Computed values

GaIn5P3As3 [P3m1] by rev-vdW-DF2 → computed band gap 0.00 eV
Sr2TiRuO6 [P4/mmm] by HSEsol → computed band gap 0.00 eV
GeTiO4 [Cmmm], on the lattice of GeSiO4 by HSE06 → computed band gap 3.25 eV
TiZn [P-6m2] by AM05 → heat of formation -0.02 eV per atom